Calculated properties

| Compound | Symmetry | Case | Method | Remark | Result |
|---|---|---|---|---|---|
| NiRuSi4 | R-3m, #166 | - | DFT (LDA) | - | electronic DOS in a window of about ±0.2 eV centered on the Fermi energy 0.351 states/eV per atom |
| VSnGe2 | P-4m2, #115 | - | LAK | - | electronic DOS in a window of about ±0.2 eV centered on the Fermi energy 0.464 states/eV per atom; average Fermi velocity 2.683 10⁵ m/s; spin polarization near the Fermi level 78.97 %; maximum local spin moment 1.451 μ_B |
| CuNiHf2 | Amm2, #38 | under biaxial strain of +0.8% in the (010) plane | WC | doubtful: the average over energy may be far from the value at the Fermi level itself, and can even change the other way | electronic DOS in a window of about ±0.2 eV centered on the Fermi energy 0.969 states/eV per atom |
| NbTiSr2O6 | P4/mmm, #123 | - | AM05 | - | electronic DOS in a window of about ±0.2 eV centered on the Fermi energy 0.207 states/eV per atom |
| AuSbTeSe | R3m, #160 | - | DFT-r2SCAN | - | electronic DOS in a window of about ±0.2 eV centered on the Fermi energy 0.311 states/eV per atom; average Fermi velocity 8.887 10⁵ m/s |
| Ni2AgSn | Fm-3m | - | DFT-PBE | - | electronic DOS in a window of about ±0.2 eV centered on the Fermi energy 0.548 states/eV per atom; average Fermi velocity 6.334 10⁵ m/s |
| TaSTe | P-6m2, #187 | - | DFT-PBE | - | electronic DOS in a window of about ±0.2 eV centered on the Fermi energy 1.101 states/eV per atom |
| NbTi3Si2Ge2 | Pmmm | +1.5% uniaxial strain along [010] | DFT-PBEsol | doubtful: the k-mesh, or the interpolation on it, may be too coarse | electronic DOS in a window of about ±0.2 eV centered on the Fermi energy 0.617 states/eV per atom |
| NbTaCN | P3m1, #156 | +1.2% uniaxial strain parallel to [0001] | PW91 | - | electronic DOS in a window of about ±0.2 eV centered on the Fermi energy 0.525 states/eV per atom; average Fermi velocity 3.698 10⁵ m/s |
| WTiSi2 | Imm2 | - | revPBE | - | electronic DOS in a window of about ±0.2 eV centered on the Fermi energy 0.358 states/eV per atom; average Fermi velocity 5.274 10⁵ m/s |
| Pt4GeSi3 | Pm, #6 | -1% uniaxial strain parallel to [010] | DFT-PBE | - | electronic DOS in a window of about ±0.2 eV centered on the Fermi energy 0.248 states/eV per atom; E_strain 0.588 meV/atom; stress along the uniaxial loading direction (positive for tension) -1.180 GPa |
| rock-salt ZrN | - | under biaxial strain of +1% in the (001) plane | RPBE | - | electronic DOS in a window of about ±0.2 eV centered on the Fermi energy 0.351 states/eV per atom; average Fermi velocity 9.695 10⁵ m/s; E_strain 4.180 meV/atom; mean in-plane stress σ∥ (positive = tensile) 5.332 GPa |
| CdAgMg2 | Fm-3m, #225 | +2% uniaxial strain parallel to [111] | DFT-PBEsol | - | electronic DOS in a window of about ±0.2 eV centered on the Fermi energy 0.278 states/eV per atom; average Fermi velocity 12.54 10⁵ m/s; E_strain 2.396 meV/atom; stress along the uniaxial loading direction (positive for tension) 2.212 GPa |
| ZnS | Fm-3m | at 12 GPa | PBE+D3(BJ) | doubtful | electronic DOS in a window of about ±0.2 eV centered on the Fermi energy 0.108 states/eV per atom |
| Ge6O | P-31m, #162 | at 5 GPa | DFT-r2SCAN | doubtful: the k-mesh, or the interpolation on it, may be too coarse | electronic DOS in a window of about ±0.2 eV centered on the Fermi energy 0.440 states/eV per atom |
| NiPd | P-3m1, #164 | - | revPBE | - | electronic DOS in a window of about ±0.2 eV centered on the Fermi energy 1.897 states/eV per atom; average Fermi velocity 2.092 10⁵ m/s; spin polarization near the Fermi level -74.67 %; maximum local spin moment 0.841 μ_B |